Computed values

amorphous In-Ga-Zn oxide (In:Ga:Zn = 4:2:3), In atom (bonded to 5 O; 3.51 Å from the defect) at an O vacancy (charge +2; the missing O was bonded to 1 Ga and 2 Zn; nearest metals Zn at 2.0 Å, Ga at 2.1 Å, Zn at 2.3 Å, In at 3.5 Å and Ga at 3.6 Å) by r2SCAN meta-GGA (remark: such values missed their lab check, which had only other elements; a learned potential made the glass) -> quadrupole coupling C_Q of ¹¹⁵In 153 MHz, field-gradient asymmetry η 0.44
amorphous 1:1:4 indium-gallium-zinc oxide, In atom (bonded to 6 O; to 5 O without the defect; 2.63 Å from the defect) at an O vacancy holding two H (charge +2; as one H on metal and a hydroxyl; the missing O was bonded to 2 Ga and 1 Zn; nearest metals Ga at 1.8 Å, Zn at 1.9 Å, Ga at 2.0 Å, Ga at 3.2 Å and Ga at 3.4 Å) by HSE06 on r2SCAN geometries (remark: such values missed their lab check, which had only other elements; a learned potential made the glass; the sign means little, as η is near 1) -> quadrupole coupling C_Q of ¹¹⁵In -170 MHz
low-density amorphous structure of InGaZnO4 at 4.75 grams per cubic centimetre, In atom (bonded to 4 O at 2.01 to 2.07 Å), quenched structure 2, no defects by HSE06 on r2SCAN geometries (remark: such values missed their lab check, which had only other elements; a learned potential made the glass) -> quadrupole coupling C_Q of ¹¹⁵In 274 MHz
amorphous 3:1:1 indium-gallium-zinc oxide, In atom (bonded to 6 O; 3.35 Å from the defect) at interstitial H (charge +1; as a hydroxyl; nearest metals Zn at 2.4 Å, In at 2.6 Å, Ga at 2.7 Å, In at 3.1 Å and In at 3.1 Å) by LAK on r2SCAN geometries (remark: such values missed their lab check, which had only other elements; a learned potential made the glass) -> quadrupole coupling C_Q of ¹¹⁵In 175 MHz
amorphous In-Ga-O with In:Ga = 3:1, In atom (bonded to 5 O; 2.83 Å from the defect) at an O vacancy (charge 0; the missing O was bonded to 3 In; nearest metals In at 1.8 Å, In at 2.2 Å, In at 2.3 Å, In at 2.8 Å and Ga at 3.8 Å) by LAK on r2SCAN geometries (remark: such values missed their lab check, which had only other elements; a learned potential made the glass; the sign means little, as η is near 1) -> quadrupole coupling C_Q of ¹¹⁵In 69 MHz
amorphous 4:1:1 indium-gallium-zinc oxide, In atom (bonded to 6 O at 2.06 to 2.42 Å), quenched structure 4, no defects by r2SCAN with semicore states (remark: such values missed their lab check, which had only other elements; a learned potential made the glass) -> quadrupole coupling C_Q of ¹¹⁵In -339 MHz
amorphous In-Ga-Zn oxide (In:Ga:Zn = 2:1:1), In atom (bonded to 6 O at 2.05 to 2.55 Å), defect-free, quenched sample 4 by LAK on r2SCAN geometries (remark: such values missed their lab check, which had only other elements; a learned potential made the glass; the sign means little, as η is near 1) -> quadrupole coupling C_Q of ¹¹⁵In -219 MHz
amorphous 2:2:1 indium-gallium-zinc oxide, In atom (bonded to 6 O at 2.10 to 2.41 Å), quenched structure 8, no defects by r2SCAN meta-GGA (remark: such values missed their lab check, which had only other elements; a learned potential made the glass; the sign means little, as η is near 1) -> quadrupole coupling C_Q of ¹¹⁵In -138 MHz, field-gradient asymmetry η 0.97
amorphous 3:1:2 indium-gallium-zinc oxide, In atom (bonded to 6 O; to 5 O without the defect; 3.35 Å from the defect) at an O vacancy (charge +2; the missing O was bonded to 2 In and 1 Zn; nearest metals Zn at 2.0 Å, In at 2.3 Å, In at 2.6 Å, Ga at 3.2 Å and Zn at 3.3 Å) by r2SCAN meta-GGA (remark: such values missed their lab check, which had only other elements; a learned potential made the glass) -> quadrupole coupling C_Q of ¹¹⁵In 296 MHz, field-gradient asymmetry η 0.69
amorphous In-Ga-Zn oxide (In:Ga:Zn = 5:1:6), In atom (bonded to 6 O at 2.09 to 2.32 Å), defect-free, quenched sample 4 by HSE06 on r2SCAN geometries (remark: such values missed their lab check, which had only other elements; a learned potential made the glass; the sign means little, as η is near 1) -> quadrupole coupling C_Q of ¹¹⁵In -97 MHz
amorphous In-Zn-O with In:Zn = 5:1, In atom (bonded to 5 O at 2.08 to 2.25 Å), quenched structure 1, no defects by r2SCAN meta-GGA (remark: such values missed their lab check, which had only other elements; a learned potential made the glass; the sign means little, as η is near 1) -> quadrupole coupling C_Q of ¹¹⁵In 134 MHz, field-gradient asymmetry η 0.95